Simulation summary

InCl (Cmcm) | r²SCAN+rVV10 (remark: without LO-TO splitting) | ω<sub>max</sub>(Γ): 140 cm^-1
CsCdP<sub>3</sub>O<sub>9</sub> (Pnma, No. 62) | r2SCAN meta-GGA (remark: without LO-TO splitting) | ω<sub>max</sub>(Γ): 1354 cm^-1